Compound, System, Theory, Remark, Result
amorphous SiO2 with 4.1 OH per 100 Å² of surface, "reaction Ru(tmm)(CO)3 → Ru(tmm)(CO)2* + CO (Ru(tmm)(CO)3 = tricarbonyl(trimethylenemethane)ruthenium) at a full inhibitor layer of butylphosphonic acid (bound by BuPO3H2 + OH* → PC4H10O3* + H2O; 3.4 per nm²), 1.45 nm² slab cell, gas phase at 10 Pa", transition-state theory on r2SCAN+rVV10, "not checked against measurements; from a constrained structure, not a true saddle; one patch of a glass that a learned potential made; the final products' energy is unknown; the slab has a lower form; with estimated vibrations", "log₁₀ of the net reaction rate per surface site (s⁻¹) at 150 °C, side reactions ignored -38.0; log₁₀ of the net reaction rate per surface site (s⁻¹) at 250 °C, side reactions ignored -31.1; log₁₀ of the net reaction rate per surface site (s⁻¹) at 350 °C, side reactions ignored -26.4"
OH-terminated a-MoO3 (4.1 OH/nm²) as a model for molybdenum native oxide, "reaction [C4H9S]* + HfCl4 → Cl* + [C4H9S]HfCl3 at a full inhibitor layer of butanethiol (bound by BuSH + OH* → C4H9S* + H2O; 4.1 per nm²), less one molecule per cell,, 1.46 nm² slab cell, gas phase at 10 Pa", transition-state theory on HSE06-D3(BJ)//r2SCAN+rVV10, not checked against measurements; no saddle was found; one patch of a glass that a learned potential made; the products lie above the transition state; with estimated vibrations, "log₁₀ of the net reaction rate per surface site (s⁻¹) at 150 °C, side reactions ignored -5.5; log₁₀ of the net reaction rate per surface site (s⁻¹) at 250 °C, side reactions ignored -1.6; log₁₀ of the net reaction rate per surface site (s⁻¹) at 350 °C, side reactions ignored -0.3"
bare Cu(111), "reaction HfCp(NMe2)3 → C11H22HfN3* + H* (by C-H scission; HfCp(NMe2)3 = (cyclopentadienyl)tris(dimethylamido)hafnium) at a full inhibitor layer of methanethiol (bound by MeSH → CH3S* + ½ H2; 6.1 per nm²), less one molecule per cell,, 1.48 nm² cell, gas at 10 Pa", transition-state theory on r2SCAN+rVV10, "not checked against measurements; a product has no bond to the surface, and might desorb; an unconfirmed saddle; assumes that the H is carried off; the inhibitors move aside, over an unknown barrier; with estimated vibrations", "log₁₀ of the net reaction rate per surface site (s⁻¹) at 150 °C, side reactions ignored -2.0; log₁₀ of the net reaction rate per surface site (s⁻¹) at 250 °C, side reactions ignored -2.1; log₁₀ of the net reaction rate per surface site (s⁻¹) at 350 °C, side reactions ignored -2.2"
amorphous Al2O3 with 7.2 OH per 100 Å² of surface, "reaction O-H* + MoO2Br2 → O-MoOBr2(OH)*, 1.11 nm² slab cell, gas phase at 10 Pa", transition-state theory on optB88-vdW//r2SCAN+rVV10, "r2SCAN+rVV10 missed its lab check on sticking probabilities; includes a surface proton's move; one patch of a glass that a learned potential made; the product can fall back, so it assumes a further step that takes 1 s; the slab has a lower form; with estimated vibrations", "log₁₀ of the net reaction rate per surface site (s⁻¹) at 150 °C, side reactions ignored -6.0; log₁₀ of the net reaction rate per surface site (s⁻¹) at 250 °C, side reactions ignored -5.0; log₁₀ of the net reaction rate per surface site (s⁻¹) at 350 °C, side reactions ignored -6.1; log₁₀ of the net reaction rate per surface site (s⁻¹) at 450 °C, side reactions ignored -7.2"
W(110) (clean surface), "reaction HfCp2Me2 → Hf(C5H5)2Me* + Me* (HfCp2Me2 = bis(cyclopentadienyl)dimethylhafnium) at a full inhibitor layer of butanal (bound by butanal → C4H7O* + ½ H2; 4.0 per nm²), less one molecule per cell,, 1.48 nm² slab cell, gas phase at 10 Pa", transition-state theory on r2SCAN+rVV10, "not checked against measurements; a higher saddle may lie on the way; from a constrained structure, not a true saddle; other bonds change too; the inhibitors move aside, over an unknown barrier; the top may be a constrained point on the way into the layer; with estimated vibrations", "log₁₀ of the net reaction rate per surface site (s⁻¹) at 150 °C, side reactions ignored 1.4; log₁₀ of the net reaction rate per surface site (s⁻¹) at 250 °C, side reactions ignored 0.7; log₁₀ of the net reaction rate per surface site (s⁻¹) at 350 °C, side reactions ignored 0.3"
Ru(0001) (clean surface), "reaction [C4H11O3P]* + Ru(tmm)(CO)3 → [C4H11O3P]Ru(tmm)(CO)2* + CO (Ru(tmm)(CO)3 = tricarbonyl(trimethylenemethane)ruthenium) at a full inhibitor layer of butylphosphonic acid (bound by BuPO3H2 → PC4H10O3* + ½ H2; 5.7 per nm²), less one molecule per cell,, 1.57 nm² slab cell, gas phase at 10 Pa", transition-state theory on optB88-vdW//r2SCAN+rVV10, "not checked against measurements; from a constrained structure, not a true saddle; the final products' energy is unknown; the reference layer relaxed to a lower form; with estimated vibrations", "log₁₀ of the net reaction rate per surface site (s⁻¹) at 150 °C, side reactions ignored -42.0; log₁₀ of the net reaction rate per surface site (s⁻¹) at 250 °C, side reactions ignored -34.2; log₁₀ of the net reaction rate per surface site (s⁻¹) at 350 °C, side reactions ignored -28.9"
a-Si3N4 slab terminated by NH2 (4.3 nm⁻²) and NH (4.3 nm⁻²), "reaction N-H* + Hf(MeCp)2Me2 → N-Hf(MeCp)2Me* + CH4 (Hf(MeCp)2Me2 = dimethylbis(methylcyclopentadienyl)hafnium) at a full inhibitor layer of acetylacetone (enol) (bound by Hacac + NH2* → C5H7O2* + NH3; 3.4 per nm²), less one molecule per cell,, 1.16 nm² slab cell, gas phase at 10 Pa", transition-state theory on HSE06-D3(BJ)//r2SCAN+rVV10, not checked against measurements; a spectator ligand has slipped on or left its metal; its edge-sharing tetrahedra may be unusually reactive; one patch of a glass that a learned potential made; the slab has a lower form; with estimated vibrations, "log₁₀ of the net reaction rate per surface site (s⁻¹) at 150 °C, side reactions ignored -24.7; log₁₀ of the net reaction rate per surface site (s⁻¹) at 250 °C, side reactions ignored -20.6; log₁₀ of the net reaction rate per surface site (s⁻¹) at 350 °C, side reactions ignored -17.8"
hydroxylated monoclinic ZrO2(-111) with 4.5 bridging OH nm⁻², "reaction [C4H9S]* + MoO2Cl2 → Cl* + [C4H9S]MoO2Cl at a full inhibitor layer of butanethiol (bound by BuSH + OH* → C4H9S* + H2O; 3.0 per nm²), less one molecule per cell,, 1.33 nm² slab cell, gas phase at 10 Pa", transition-state theory on r2SCAN+rVV10, "not checked against measurements; no saddle was found; the adsorbed product is only the whole precursor, with a bridging ligand; the products lie above the transition state; with estimated vibrations", "log₁₀ of the net reaction rate per surface site (s⁻¹) at 250 °C, side reactions ignored -2.8; log₁₀ of the net reaction rate per surface site (s⁻¹) at 400 °C, side reactions ignored 2.4; log₁₀ of the net reaction rate per surface site (s⁻¹) at 550 °C, side reactions ignored 4.1"